First-principles data

* W2AlN (P63/mmc), (10-10) surface, 12.3 Å film: DFT-PBE surface energy 2.1 J/m²
* MgHg2S3 (P3m1), (11-20) surface, 4.1 Å film: PBEsol+D3(BJ) (remark: doubtful: it includes the strain energy of another functional's geometry) surface energy 0.6 J/m²
* face-centered tetragonal indium metal, (001) facet, 11.4 Å film: DFT-r2SCAN (remark: doubtful: it includes the strain energy of another functional's geometry) surface energy 0.5 J/m² [experimental value: In (I4/mmm): mean surface energy 0.63 J/m² (generally measured just below the melting point)]
* ZnTe (F-43m), (110) surface, 6.5 Å film: DFT-PBEsol (remark: doubtful: it includes the strain energy of another functional's geometry) surface energy 0.4 J/m² [experimental value: surface energy 0.56 J/m² ((110) face, fracture energy, fracture experiments)]
* tetragonal KMgSb (#129), (100) facet, 19.4 Å film: DFT-PBE surface energy 0.4 J/m²
* GaAl3 (P21/m), (100) surface, 19.9 Å film: DFT-r2SCAN (remark: doubtful: it includes the strain energy of another functional's geometry) surface energy 0.7 J/m²
* Ca2NF (R-3m), (11-20) surface, 7.1 Å film: PBE+D3 (remark: doubtful: it includes the strain energy of another functional's geometry) surface energy 1.4 J/m²
* trigonal WSiC2 (#156), (11-20) facet, 4.6 Å film: DFT-PBE (remark: doubtful: it includes the strain energy of another functional's geometry) surface energy 2.0 J/m²
* monoclinic ordered PtGe0.5Si0.5 (#11), (010) facet, 3.7 Å film: DFT-PBE surface energy 0.9 J/m²
* orthorhombic AgLiS (#63), (100) facet, 9.0 Å film: PET-MAD-S 1.6 (machine-learned potential) surface energy 0.4 J/m²
* TaNbCN (R-3m), (11-20) surface, 6.3 Å film: DFT-r2SCAN (remark: doubtful: it includes the strain energy of another functional's geometry) surface energy 2.9 J/m²
* tetragonal ordered Sn0.5Ge0.5O2 (#113), (001) facet, 18.3 Å film: DFT-PBEsol surface energy 2.4 J/m²
* HfZrO4 (P21/m), (001) surface, 14.3 Å film: DFT-PBEsol (remark: doubtful: the cells may differ in a second way, such as a distortion that only some of them made, so their differences needn't come from the stated change) surface energy 1.3 J/m²
* H-phase Ti2AlC, (11-20) facet, 4.6 Å film: DFT-PBEsol surface energy 2.7 J/m²
* hcp elemental lead, (10-10) facet, 17.9 Å film: DFT (LDA) (remark: doubtful: it includes the strain energy of another functional's geometry) surface energy 0.4 J/m² [experimental value: Pb (Fm-3m): mean surface energy 0.56 J/m² (generally measured just below the melting point)]
* hexagonal YAuZn4 (#191), (11-20) facet, 4.4 Å film: r²SCAN+rVV10 (remark: doubtful: it includes the strain energy of another functional's geometry) surface energy 1.3 J/m²
* orthorhombic TiCoCuAl (#25), (110) facet, 4.4 Å film: DFT (LDA) (remark: doubtful: it includes the strain energy of another functional's geometry) surface energy 1.9 J/m²
* rhombohedral ordered Mg0.8Cd0.2S (#160), (11-20) facet, 8.1 Å film: revTPSS (remark: doubtful: it includes the strain energy of another functional's geometry) surface energy 0.5 J/m²
* Mg2ZnO3 (Immm), (001) surface, 18.2 Å film: rigid-ion Morse (force field) surface energy 2.0 J/m²
* orthorhombic NiBiP (#29), (100) facet, 9.0 Å film: DFT-PBEsol surface energy 0.4 J/m²
* tetragonal Na5SrCaP3 (#119), (100) facet, 7.4 Å film: rSCAN (remark: doubtful: it includes the strain energy of another functional's geometry) surface energy 0.5 J/m²
* beta-GaAlO3, (100) facet, 17.5 Å film: DFT-PBEsol surface energy 0.8 J/m²
* orthorhombic Ga3PSb2 (#44), (010) facet, 19.0 Å film: DFT-PBEsol (remark: doubtful: it includes the strain energy of another functional's geometry) surface energy 0.6 J/m²
* rhombohedral AlInO3 (#161), (11-20) facet, 5.2 Å film: PBE+D3(BJ) (remark: doubtful: it includes the strain energy of another functional's geometry) surface energy 1.5 J/m²
* orthorhombic ordered Zr0.5Ti0.5O2 (#26), (110) facet, 3.6 Å film: DFT-PBEsol surface energy 0.4 J/m²
* monoclinic ordered NbAs0.5P0.5 (#7), (010) facet, 4.8 Å film: DFT-PBE (remark: doubtful: it includes the strain energy of another functional's geometry) surface energy 1.6 J/m²
* RuPtGeSi (P21), (001) surface, 9.9 Å film: DFT-PBE surface energy 1.5 J/m²
* trigonal Cs2NaBr3 (#164), (11-20) facet, 9.5 Å film: DFT-PBEsol surface energy 0.1 J/m²
* tetragonal potassium aluminium tetrafluoride (KAlF4) (#119), (100) facet, 7.3 Å film: DFT-PBEsol surface energy 0.2 J/m²
* tetragonal LaFe2P2 (#139), (101) facet, 10.7 Å film: PET-OMat-S (machine-learned potential) surface energy 1.6 J/m²
* trigonal Ga5AlN6 (#157), (10-10) facet, 14.3 Å film: PET-OMAD-S+D3(BJ) (machine-learned potential) surface energy 2.3 J/m²
* Cd2Zn2SeTe3 (R3m), (11-20) surface, 11.1 Å film: Stillinger-Weber (force field) surface energy 0.7 J/m²